Computed values

Calculations on chlorine substituting for copper at the Σ5 (310)[001] symmetric tilt grain boundary in θ-CuAl₂ (most stable solute configuration, Γ = 1/0.91 atoms/nm²) with r²SCAN yield a minimum Cl-Al distance from the solute of 2.33 angstrom, a minimum Cl-Cu distance from the solute of 2.42 angstrom and a Cl solute Voronoi volume of 16.6 Å3.